DFT results

Compound; System; Functional; Remark; Aluminum 2p3/2 core-electron binding energy shift (ΔCEBE) from the same level in the substrate [eV]
pristine surface of amorphous Al2O3; "surface Al atom (bonded to 3 O, and to O of the adsorbate; 0.6 Å below the adsorbate-free surface's top heavy atom) beside reacted EtOH (split into C2H5O (on Al) and H (on O)), areal coverage of 0.90 per square nanometer"; PBEsol ΔSCF on r2SCAN+rVV10 geometries; "one small patch, and a learned potential made the glass; other products may be lower"; 0.02